When the reaction Rh(CH2CHCH2)(CO)2* → Rh(CH2CCH2)(CO)2* + H* on Si-terminated MnP-type RhSi(011) (axes b < a < c) precovered with 3.8 CH2CHCH2 per nm² (1.58 nm² cell) is calculated with rev-vdW-DF2 (remark: the layer has a lower arrangement that the search missed; the surface itself rearranges; the barrier may be too low, as DFT didn't follow the whole path), the transition-state C–H bond length for the bond being broken is 1.72 Å, the abs(ν_imag) at the TS, rigid slab is 778 cm-1, the net QTAIM charge on the adsorbate in the transition state is -1.45 e and the ZPE correction to E_a,fwd is -0.18 eV. We ran rev-vdW-DF2 on the reaction C2H5* → CH3CH* + H* on Hf/N-terminated HfN(100) and found that its transition-state C–H bond length for the bond being broken is 1.93 Å, its abs(ν_imag) at the TS, rigid slab is 695 cm-1, its net QTAIM charge on the adsorbate in the transition state is -1.03 e and its ZPE correction to E_a,fwd is -0.16 eV. We ran rev-vdW-DF2 on CH2CHCH2(ads) → CH2CHCH(ads) + H(ads) on Al/Cu-terminated θ-CuAl2(101) and found that its transition-state C–H bond length for the bond being broken is 1.54 Å, its abs(ν_imag) at the TS, rigid slab is 1064 cm-1, its net QTAIM charge on the adsorbate in the transition state is -1.34 e and its ZPE correction to E_a,fwd is -0.19 eV. We ran rev-vdW-DF2 on the reaction Ru(acac)2(CO)2* → Ru(CH3C(O)CC(CH3)O)(acac)(CO)2* + H* on Al-terminated RuAl(100) precovered with 11.2 H per nm² (1.61 nm² cell, acac: acetylacetonate) (remark: the barrier may be far too high, as the path may not begin at the reactant's lowest pose) and found that its transition-state C–H bond length for the bond being broken is 1.54 Å, its abs(ν_imag) at the TS, rigid slab is 1200 cm-1, its net QTAIM charge on the adsorbate in the transition state is -2.58 e and its ZPE correction to E_a,fwd is -0.16 eV. When the surface step C2H5* + O* → CH3CH* + OH* on the (100) face of rhodium is calculated with rev-vdW-DF2, the transition-state C–H bond length for the bond being broken is 1.37 Å, the TS H···O distance (bond formation) is 1.24 Å, the abs(ν_imag) at the TS, rigid slab is 1463 cm-1, the net QTAIM charge on the adsorbate in the transition state is -0.70 e and the ZPE correction to E_a,fwd is -0.13 eV. When cyclo[C(CH2CH3)(O)CHCHCHCH]* → cyclo[C(CH2CH3)(O)CHCCHCH]* + H* on Ir(100) is calculated with rev-vdW-DF2, the transition-state C–H bond length for the bond being broken is 1.60 Å, the abs(ν_imag) at the TS, rigid slab is 911 cm-1, the net QTAIM charge on the adsorbate in the transition state is -0.69 e and the ZPE correction to E_a,fwd is -0.20 eV. We ran rev-vdW-DF2 on the reaction C2H6* → C2H5* + H* on Sc/Si-terminated ScSi(010) (axes c < a < b) and found that its transition-state C–H bond length for the bond being broken is 1.72 Å, its abs(ν_imag) at the TS, rigid slab is 959 cm-1, its net QTAIM charge on the adsorbate in the transition state is -0.74 e and its ZPE correction to E_a,fwd is -0.21 eV. We ran rev-vdW-DF2 on the reaction CoCp(CO)2* → Co(cyclo[CCHCHCHCH])(CO)2* + H* on Si-terminated CoSi2(111) precovered with 8.1 Cl per nm² (periodic surface cell of 1.49 square nanometres) (remark: the surface itself rearranges; the layer rearranges into a higher form than its reference, and a lower one may exist) and found that its transition-state C–H bond length for the bond being broken is 1.30 Å, its abs(ν_imag) at the TS, rigid slab is 540 cm-1, its net QTAIM charge on the adsorbate in the transition state is -0.14 e and its ZPE correction to E_a,fwd is -0.15 eV. We ran rev-vdW-DF2 on the reaction Mo(C6H6)2* + O* → Mo(cyclo[CCHCHCHCHCH])(C6H6)* + OH* on Mo(111) and found that its transition-state C–H bond length for the bond being broken is 1.42 Å, its TS H···O distance (bond formation) is 1.22 Å, its abs(ν_imag) at the TS, rigid slab is 1297 cm-1, its net QTAIM charge on the adsorbate in the transition state is -1.49 e and its ZPE correction to E_a,fwd is -0.14 eV. When dissociation of adsorbed CH3CC into CH2CC* and H* on Al-terminated NiAl(100) is calculated with rev-vdW-DF2, the transition-state C–H bond length for the bond being broken is 1.59 Å, the abs(ν_imag) at the TS, rigid slab is 1170 cm-1, the net QTAIM charge on the adsorbate in the transition state is -2.84 e and the ZPE correction to E_a,fwd is -0.14 eV. We ran rev-vdW-DF2 on the reaction Co(tmeda)Cl2* → Co(CH3N(CH2)CH2CH2N(CH3)CH3)Cl2* + H* on Co/Si-terminated CoSi(100) precovered with 14.1 Si per nm² (1.56 nm² cell, tmeda: tetramethylethylenediamine) (remark: the surface itself rearranges) and found that its transition-state C–H bond length for the bond being broken is 2.02 Å, its abs(ν_imag) at the TS, rigid slab is 127 cm-1, its net QTAIM charge on the adsorbate in the transition state is -1.04 e and its ZPE correction to E_a,fwd is -0.19 eV. When CH3CH(CH3)OH* → CH3CH(CH2)OH* + H* on Ru(0001) with 1.3 2,4-dimethylpentadienyl ligands per nm² preadsorbed (1.59 nm² cell, dmpd: 2,4-dimethylpentadienyl) is calculated with rev-vdW-DF2, the transition-state C–H bond length for the bond being broken is 1.53 Å, the abs(ν_imag) at the TS, rigid slab is 1001 cm-1, the net QTAIM charge on the adsorbate in the transition state is -0.20 e and the ZPE correction to E_a,fwd is -0.17 eV. When the reaction Cu(hfac)* → Cu(CF3C(O)CC(CF3)O)* + H* on Al/Cu-terminated η2-CuAl(001) (axes b < c < a) (hfac: hexafluoroacetylacetonate) is calculated with rev-vdW-DF2 (remark: the barrier may be too low, as DFT didn't follow the whole path; a much lower path may exist), the transition-state C–H bond length for the bond being broken is 1.51 Å, the abs(ν_imag) at the TS, rigid slab is 896 cm-1, the net QTAIM charge on the adsorbate in the transition state is -2.25 e and the ZPE correction to E_a,fwd is -0.18 eV. When the reaction CH3* → CH2* + H* on Si-terminated TaSi2(10-12) precovered with 7.9 CH3 per nm² (periodic surface cell of 1.53 square nanometres) is calculated with rev-vdW-DF2 (remark: the layer has a lower arrangement that the search missed; the surface itself rearranges; the layer rearranges into a higher form than its reference, and a lower one may exist), the transition-state C–H bond length for the bond being broken is 1.64 Å, the abs(ν_imag) at the TS, rigid slab is 968 cm-1, the net QTAIM charge on the adsorbate in the transition state is -1.11 e and the ZPE correction to E_a,fwd is -0.13 eV. When the reaction CH3CH(CH3)O* → CH3C(CH3)O* + H* on Pt(111) is calculated with rev-vdW-DF2, the transition-state C–H bond length for the bond being broken is 1.41 Å, the abs(ν_imag) at the TS, rigid slab is 541 cm-1, the net QTAIM charge on the adsorbate in the transition state is -0.11 e and the ZPE correction to E_a,fwd is -0.19 eV. We ran rev-vdW-DF2 on the dissociation of adsorbed CH2C(CH2)N into adsorbed CH2C(CH)N and H on Ni/Si-terminated NiSi(010) (b < a < c setting) (remark: the surface itself rearranges) and found that its transition-state C–H bond length for the bond being broken is 2.02 Å, its abs(ν_imag) at the TS, rigid slab is 501 cm-1, its net QTAIM charge on the adsorbate in the transition state is -2.06 e and its ZPE correction to E_a,fwd is -0.16 eV.